With r²SCAN+SOC, we obtain for HfTiNbSi6 (space group Cm) a density of states within about 0.4 eV of the Fermi energy of 0.525 states/eV per atom.
Calculations on Pt_Ru in RuCo2Al3 (space group P4/mmm) (1 out of 4) with HSE06 hybrid DFT yield a density of states within about 0.4 eV of the Fermi energy of 0.163 states/eV per atom.
Calculations on Mg2ScTi3S8 (space group R-3m) with DFT-LDA (remark: doubtful: the average over energy may be far from the value at the Fermi level itself, and can even change the other way) yield a density of states within about 0.4 eV of the Fermi energy of 0.696 states/eV per atom.
Calculations on O_i (q = 0) in NbCo4Ag (space group F-43m) (calculated in a cell of 24 atoms) with HSE06 hybrid DFT yield a density of states within about 0.4 eV of the Fermi energy of 0.298 states/eV per atom, a spin polarisation of the electronic states near the Fermi level of -4.86 %, a total magnetization of the cell of 24.96 μ_B and a max. atomic spin moment ms of 2.089 μ_B.